Computed values

compound  symmetry  system  functional  result
monoclinic Cu2S3Si  -  +2.4% [001] uniaxial strain  r²SCAN  energy relative to the unstrained cell 3.323 meV/atom; uniaxial stress, positive in tension 2.558 GPa
Cs4Cu3Ag  Pmm2  -1% biaxial strain in the (001) plane  PET-OMat-S (machine-learned potential)  energy relative to the unstrained cell 0.438 meV/atom; mean in-plane stress, positive in tension -0.174 GPa
Ag2HgGeS3Te  Cm  +1.5% biaxial strain in the (001) plane  r2SCAN0  energy relative to the unstrained cell 1.822 meV/atom; mean in-plane stress, positive in tension 0.776 GPa
hexagonal Al2N3Sc  P-6m2, hexagonal  -0.75% [1-100] uniaxial strain  GGA-PBEsol  energy relative to the unstrained cell 0.313 meV/atom; uniaxial stress, positive in tension -1.147 GPa
alpha-beryllium monoxide  -  +3.6% [11-20]/[0001] shear strain  PET-OMAD-S (machine-learned potential)  energy relative to the unstrained cell 3.504 meV/atom; shear stress 4.576 GPa
trigonal Ca2F6Mg  P-31m, trigonal  -3% [0001] uniaxial strain  LDA  energy relative to the unstrained cell 2.255 meV/atom; uniaxial stress, positive in tension -1.527 GPa
In2BNP2  Cm  -2.25% uniaxial strain along [001], other dimensions held  r²SCAN  energy relative to the unstrained cell 4.854 meV/atom; uniaxial stress, positive in tension -4.113 GPa
orthorhombic O4SiSn  Cmmm, orthorhombic  under biaxial strain of +1% in the (010) plane  GGA-PBEsol  energy relative to the unstrained cell 4.193 meV/atom; mean in-plane stress, positive in tension 6.910 GPa
trigonal NiRu2  P-3m1, trigonal  under biaxial strain of +2.4% in the (0001) plane  PET-OMat-S (machine-learned potential)  energy relative to the unstrained cell 23.84 meV/atom; mean in-plane stress, positive in tension 11.52 GPa
trigonal O6Os2Sr  P-31m, trigonal  under biaxial strain of +0.5% in the (0001) plane  LDA  energy relative to the unstrained cell 0.602 meV/atom; mean in-plane stress, positive in tension 1.393 GPa
wurtzite cadmium(II) selenide  P6_3mc, hexagonal  under biaxial strain of +2% in the (10-10) plane  vdW-DF  energy relative to the unstrained cell 4.134 meV/atom; mean in-plane stress, positive in tension 1.109 GPa
AlB3P4  Cm  +0.8% biaxial strain in the (010) plane  AM05  energy relative to the unstrained cell 1.815 meV/atom; mean in-plane stress, positive in tension 2.614 GPa
hexagonal As2Ca3P  P-62m, hexagonal  ε = +1.5% along [0001], all other strain components zero  r²SCAN  energy relative to the unstrained cell 1.873 meV/atom; uniaxial stress, positive in tension 1.534 GPa
tetragonal AlCuInLiTe4  I-4, tetragonal  ε = +3% along [110], all other strain components zero  GGA-PBEsol  energy relative to the unstrained cell 5.224 meV/atom; uniaxial stress, positive in tension 1.855 GPa
cubic perovskite CsYbCl3  Pm-3m  +1.6% uniaxial strain along [110]  r²SCAN  energy relative to the unstrained cell 0.876 meV/atom; uniaxial stress, positive in tension 0.549 GPa
ReB2-type RuB2  P63/mmc  +2% uniaxial strain along [0001], other dimensions held  r2SCAN+SOC  energy relative to the unstrained cell 9.107 meV/atom; uniaxial stress, positive in tension 16.21 GPa